Calculated properties

We ran r2SCAN+rVV10 on GaPt6Er (P4/mmm, no. 123) (partner: Cu(001)) and found that its work of adhesion to Cu(001) (r2SCAN+rVV10) is 3.82 J/m^2 and its wetting ratio Wad/2γ with Cu(001) (r²SCAN+rVV10) is 0.93.
We ran r2SCAN+rVV10 on CoTiB3 (Cmcm, no. 63) (partner: Cu(001)) and found that its work of adhesion to Cu(001) (r2SCAN+rVV10) is 3.42 J/m^2.
We ran r2SCAN+rVV10 on ReW9 (P4/mmm, no. 123) (partner: Cu(001), face: (0 0 1)) and found that its work of adhesion to Cu(001) (r2SCAN+rVV10) is 4.15 J/m^2 and its wetting ratio Wad/2γ with Cu(001) (r²SCAN+rVV10) is 1.01.
We ran r2SCAN+rVV10 on Y6C2N (C2/m, no. 12) and found that its work of adhesion to Cu(001) (r2SCAN+rVV10) is 2.85 J/m^2, its excess energy per unit area of the interface with copper (001) at the r²SCAN+rVV10 level is 0.19 J/m^2 and its wetting ratio Wad/2γ with Cu(001) (r²SCAN+rVV10) is 0.70.
We ran r2SCAN+rVV10 on Er2MgIr3 (P4/mmm) (partner: Cu(001)) and found that its work of adhesion to Cu(001) (r2SCAN+rVV10) is 3.37 J/m^2.
When Ti6Sc5B10C6 (P-3m1, no. 164) is calculated with r2SCAN+rVV10, the work of adhesion to Cu(001) (r2SCAN+rVV10) is 4.14 J/m^2.
When AlTa2Ti2Sc3B8C2 (P-6m2, no. 187) (partner: Cu(001)) is calculated with r2SCAN+rVV10, the work of adhesion to Cu(001) (r2SCAN+rVV10) is 4.58 J/m^2.
When IrRuEr2 (P4/mmm, no. 123) (partner: Cu(001), face: (0 0 1)) is calculated with r2SCAN+rVV10, the work of adhesion to Cu(001) (r2SCAN+rVV10) is 4.17 J/m^2.